Simulation summary

Crystal; Case; Functional; Remark; Result
zinc-blende GaAs; vacancy-vacancy pair (V(As)–V(Ga)), charge -1, spin 1/2, about Cs symmetry, nucleus: As with 4 Ga at 2.44 to 2.49 Å, 2.47 Å from the atom with the most spin, mean of 2 alike; HSE06 hybrid DFT; "this charge is never the stable one; the sign means little, as η is near 1"; "quadrupole coupling eQVzz/h of ⁷⁵As 31.9 MHz; field-gradient asymmetry η 1"
α-quartz SiO2; As-As pair (As(Si)–As(Si)), charge +1, spin 1/2, about C1 symmetry, nucleus: As with 4 O at 1.71 to 2.00 Å, part of the defect and with the most spin; PBEsol on HSE06 geometries; this charge is never the stable one; "quadrupole coupling eQVzz/h of ⁷⁵As -83.2 MHz; net spin on the atom (in its Voronoi cell) 0.350 electrons"